Calculated properties

Q: What does r²SCAN give for tetragonal CeNiGeN in P4/nmm?
A: The crystallographic density D_x is 7.72 g/cm³, the energy relative to competing phases is 5 meV per atom, the atomization energy per atom is 5.30 eV per atom and the DOS at E_F is 0.75 per eV per atom.

Q: What does r2SCAN+rVV10 give for trigonal Mn2WO6 in P312?
A: The crystallographic density D_x is 6.79 g/cm³, the energy relative to competing phases is 47 meV per atom and the atomization energy per atom is 5.81 eV per atom.

Q: What does r2SCAN+rVV10 give for orthorhombic Cs2PdCl4 in Cmce?
A: The crystallographic density D_x is 3.88 g/cm³ and the atomization energy per atom is 3.31 eV per atom.
In the lab, Cs2PdCl4 (tetragonal, P4/mmm) shows a density of 3.39 g/cm³.

Task: estimate the r2SCAN+rVV10 result for MnS2 in R-3m.
Answer: crystallographic density D_x 3.54 g/cm³ and atomization energy per atom 4.00 eV per atom
As measured, MnS2 (hauerite (pyrite type), Pa-3) has a density of 3.463 g/cm³ (natural mineral, specific gravity).

Task: estimate the r2SCAN+rVV10 result for orthorhombic IrVO4 in P21212 (no spin).
Answer: crystallographic density D_x 8.70 g/cm³ and atomization energy per atom 5.78 eV per atom

Task: estimate the r²SCAN result for rhombohedral K3SbSe3 in R3c.
Answer: crystallographic density D_x 3.36 g/cm³, energy relative to competing phases 18 meV per atom and atomization energy per atom 2.93 eV per atom

Task: estimate the r2SCAN+rVV10 result for monoclinic RhSnS in P21/c.
Answer: crystallographic density D_x 7.58 g/cm³, energy relative to competing phases -14 meV per atom and atomization energy per atom 4.76 eV per atom

Q: What does r²SCAN give for tetragonal ThOSe in P4/nmm?
A: The crystallographic density D_x is 9.42 g/cm³, the energy relative to competing phases is -117 meV per atom and the atomization energy per atom is 6.99 eV per atom.
Measurements on ThOSe (P4/nmm) find a density of 9.49 g/cm³ (PbFCl type, X-ray density, X-ray diffraction).

Task: estimate the r²SCAN result for tetragonal RbPd2Sb2 in I4/mmm.
Answer: crystallographic density D_x 6.42 g/cm³, atomization energy per atom 3.29 eV per atom and DOS at E_F 0.49 per eV per atom

Task: estimate the r²SCAN result for ReBe2BC in P63/mmc (no spin).
Answer: crystallographic density D_x 9.06 g/cm³, atomization energy per atom 5.87 eV per atom and DOS at E_F 0.08 per eV per atom

Q: What does r2SCAN+rVV10 give for monoclinic PtBr2 in P21/c?
A: The crystallographic density D_x is 7.71 g/cm³, the energy relative to competing phases is 34 meV per atom and the atomization energy per atom is 3.29 eV per atom.
As measured, PtBr2 (phase not stated) has a density of 6.65 g/cm³ (298 K) and a cohesive energy of 2.96 eV per atom (heats of formation).

Q: What does r²SCAN give for tetragonal Nb4Co7Ga4 in I-42m?
A: The crystallographic density D_x is 8.76 g/cm³, the energy relative to competing phases is 48 meV per atom, the atomization energy per atom is 4.98 eV per atom and the DOS at E_F is 0.56 per eV per atom.

Q: What does r²SCAN give for cubic CeAg4Bi in F-43m?
A: The crystallographic density D_x is 9.75 g/cm³, the energy relative to competing phases is 202 meV per atom, the atomization energy per atom is 3.15 eV per atom and the DOS at E_F is 0.38 per eV per atom.

Task: estimate the PBE result for orthorhombic VOCl in Pmmn.
Answer: crystallographic density D_x 3.02 g/cm³, energy relative to competing phases 29 meV per atom, atomization energy per atom 5.12 eV per atom and DOS at E_F 0.80 per eV per atom
Experiment gives VOCl (Pmmn) a density of 3.44 g/cm³ (FeOCl type, 298 K, pycnometer).

Task: estimate the r2SCAN+U+rVV10 result for monoclinic SrMn2O4 in P21/m.
Answer: crystallographic density D_x 5.40 g/cm³ and energy relative to competing phases 56 meV per atom

Q: What does r2SCAN+rVV10 give for orthorhombic KMnO2 in Pmmn?
A: The crystallographic density D_x is 4.06 g/cm³, the energy relative to competing phases is 10 meV per atom and the atomization energy per atom is 4.55 eV per atom.

Q: What does r²SCAN give for orthorhombic ZrTiNi in Cmcm?
A: The crystallographic density D_x is 6.66 g/cm³, the atomization energy per atom is 5.31 eV per atom and the DOS at E_F is 0.83 per eV per atom.

Q: What does r²SCAN give for tetragonal TiV2O6 in P42/mnm?
A: The crystallographic density D_x is 4.54 g/cm³ and the atomization energy per atom is 6.28 eV per atom.

Task: estimate the r²SCAN result for LiBaVO4 in C2/m.
Answer: crystallographic density D_x 4.33 g/cm³ and atomization energy per atom 5.66 eV per atom

Task: estimate the r²SCAN result for hexagonal CsCoCl3 in P63/mmc.
Answer: crystallographic density D_x 3.63 g/cm³ and atomization energy per atom 3.44 eV per atom

Task: estimate the r²SCAN result for Sc5NiBi3 in P63/mcm.
Answer: crystallographic density D_x 7.51 g/cm³, energy relative to competing phases 50 meV per atom, atomization energy per atom 4.16 eV per atom and DOS at E_F 0.78 per eV per atom

Q: What does PBE give for orthorhombic LaAsSe in Pnma?
A: The crystallographic density D_x is 6.26 g/cm³, the energy relative to competing phases is 7 meV per atom, the atomization energy per atom is 4.83 eV per atom and the DOS at E_F is 0.01 per eV per atom.

Task: estimate the r²SCAN result for hexagonal ScVC2 in P63/mmc.
Answer: crystallographic density D_x 4.69 g/cm³, energy relative to competing phases -36 meV per atom, atomization energy per atom 6.63 eV per atom and DOS at E_F 0.32 per eV per atom

Q: What does r2SCAN+U give for tetragonal Ba2MnTaO6 in I4/mmm?
A: The crystallographic density D_x is 7.48 g/cm³.